We ran HSE06@PBE on Cd$_{3}$HgS$_{3}$Se (space group P3m1) and found that its calculated widest DOS gap near the Fermi level E$_{F}$ is 1.171 eV and its calculated energy of the lowest unoccupied state relative to the highest occupied state is 1.171 eV.